Simulation summary

| Crystal | Space group | Method | Theoretical direct band gap [eV] |
|---|---|---|---|
| LiLa2SbO6 | P21/c | HSE06 | 6.29 |